intermetallic Nb$_{3}$W$_{3}$Al$_{2}$ [No. 25] | PET-MAD-S 1.6 (machine-learned potential) (remark: without LO-TO splitting) | highest zone-center phonon frequency: 326 cm-1
Al$_{2}$AsSb [No. 160], ε$_{biax}$ = +0.8% in the (0001) plane | DFT-r2SCAN | mean electron effective mass: 0.12 m_e
Cd3In [Pm-3m] | rev-vdW-DF2 | lowest optical phonon at the zone centre (negative if imaginary): 56.49 cm⁻¹
Cd$_{2}$SeTe [No. 160], ε$_{biax}$ = +3% in the (0001) plane | PBE+D3(BJ) | volume: 33.0 Å³/atom
tin germanide SnGe$_{9}$ [No. 44], under biaxial strain of -3% in the (100) plane, other dimensions fixed | MACE-MPA-0 (machine-learned potential) | energy relative to the unstrained cell: 24.89 meV/atom | mean in-plane stress, positive in tension: -5.869 GPa
Ga$_{3}$P$_{2}$As [No. 156] | DFT (LDA) | formation energy: -0.38 eV/atom
mercury zinc sulfide HgZnS$_{2}$ [No. 8], ε$_{biax}$ = -0.75% in the (010) plane | DFT-PBEsol | volume: 22.0 Å³/atom
cadmium zinc vanadium oxide CdZnV$_{2}$O$_{7}$ [No. 5], ε$_{biax}$ = +1.5% in the (001) plane | PET-OMat-S (machine-learned potential) | energy relative to the unstrained cell: 1.670 meV/atom | mean in-plane stress, positive in tension: 1.307 GPa
Ge$_{2}$BiSb$_{3}$Se$_{8}$ [No. 21] | DFT-HSE06 (remark: doubtful: the step to a band edge, which was taken from another method's bands, may not hold here) | computed band gap: 0.00 eV
gallium aluminum nitride Ga$_{5}$AlN$_{6}$ [No. 146] | GFN1-xTB (tight binding) | volume: 12.8 Å³/atom
sodium iron tungsten oxide NaFeW$_{2}$O$_{8}$ [No. 13] | PBE+U | computed gap between filled and empty bands at the mesh's k-points, which can be wider than the band gap (0 if under 0.1 eV): 2.80 eV
barium ruthenium oxide Ba$_{3}$Ru$_{2}$O$_{7}$ [No. 139] | DFT (LDA) (remark: doubtful: it includes the strain energy of another functional's geometry) | formation energy: -2.45 eV/atom
intermetallic Fe$_{3}$Co$_{2}$Mn [No. 123], under biaxial strain of -3% in the (001) plane, other dimensions fixed | DFT-PBE | mean distance to the nearest neighbour: 2.403 Å | shortest distance from Mn to its first shell of neighbours: 2.402 Å | longest distance from Mn to its first shell of neighbours: 2.402 Å
intermetallic MnRhNiSn [No. 216], at 20 GPa | DFT-PBE | net magnetic moment: 1.03 μB/atom; vs observed: MnRhNiSn (L2_1 Heusler, Fm-3m) at ambient pressure: saturation moment per atom = 1.01 μB
iron indium gallium oxide FeInGaO$_{4}$ [No. 160] | SevenNet-l3i5 (machine-learned potential) (remark: not the ground state) | volume: 12.4 Å³/atom
cobalt nickel germanide CoNi$_{2}$Ge$_{6}$ [No. 139] | DFT-PBE (remark: without LO-TO splitting) | highest zone-center phonon frequency: 226 cm-1